Computed values

[r2SCAN+U] FeCu2O4 (space group I41/amd): Cu magnetic moment = -0.29 Bohr magnetons, Fe magnetic moment = 3.72 Bohr magnetons, O magnetic moment = 0.09 Bohr magnetons
[r2SCAN with spin–orbit coupling] ScBeRbO3 (space group P21/m): VB spin splitting = 0.00 meV, valence-band spin-splitting coefficient α = 0.00 eV Å, CB spin splitting = 0.00 meV, linear spin-splitting coefficient of the conduction band = 0.00 eV Å
[r2SCAN+U] Ni2CsF6 (space group Fd-3m): K0 = 69 GPa
[r²SCAN] Sn10Rh4Pr5 (space group P4/mbm): average volume per atom = 24.5 Å3/atom